First-principles data

| Formula | Symmetry | System | Theory | Density of states within about 0.4 eV of the Fermi level [states/eV per atom] |
|---|---|---|---|---|
| La2TiIr3Si4 | P-4m2 | neutral Ir vacancy (5-fold site), supercell of 30 atoms | hybrid DFT (HSE06) | 0.473 |